DFT results

* amorphous SiO2 with 4.1 OH per nm², band of the antisymmetric N-C stretch of CH2 bonded to C and N (mixed with the skeletal bend at CH2 bonded to two C; 2 modes per cell) at the reacting site after the step O-H* + SiMe3(NC4H8) → O-SiMe2(NC4H8)* + CH4, 1.5 nm² cell: rev-vdW-DF2 (remark: not checked against measurements; one small patch, and a learned potential made the glass; the product may have lower forms) infrared intensity (per cell, field normal to the surface) 31 km/mol
* monoclinic HfO2 (P21/c), Sc on Hf's site next to interstitial Cu, charge -1, spin 1/2, about C1 symmetry, nucleus: Hf with 7 O at 2.09 to 2.30 Å and 1 Cu at 2.58 Å, 2.58 Å from the atom with the most spin: DD-PBE0 on HSE06 geometries (remark: hardly checked against measurements for such a metal; this charge is never the stable one; the orbital term is left out, and may be large; the isotropic part lacks core polarization) isotropic ¹⁷⁷Hf hyperfine coupling a 29.6 MHz, axial ¹⁷⁷Hf hyperfine coupling b (A∥ = a + 2b) 8.60 MHz